Calculated properties

* zincblende GaAs, interstitial gold (Au_i) diffusion, 1+ charge state: RPA+ on r2SCAN's orbitals three-dimensional diffusion barrier 0.22 eV
* α-quartz SiO2, vacancy-mediated nitrogen diffusion on the oxygen sublattice, 1+ charge state: r2SCAN (remark: r2SCAN's barrier changed by -0.33 eV from the smaller supercell to the larger, so it may not be converged in the cell's size; In r2SCAN a form with the empty site further from the guest, or the host further rearranged, lies up to 1.1 eV below the lowest compact form; The r2SCAN search in 72 sites also met a path whose top is at only about 3.4 eV) three-dimensional migration energy 4.10 eV, highest transition-state energy among solute hops 4.10 eV
* rutile GeO2, vacancy-mediated aluminum diffusion on the germanium sublattice, 5- charge state: HSE06 (remark: The guest and the vacancy have formal charges of one sign, so they may repel, and be kept together only by the definition; this method missed its lab check) [1 -1 0] migration barrier 2.62 eV
* wurtzite GaN, vacancy-mediated germanium diffusion on the gallium sublattice, 2- charge state: r2SCAN (remark: this method missed its lab check) ΔE_m for migration in the (0 0 1) plane 2.58 eV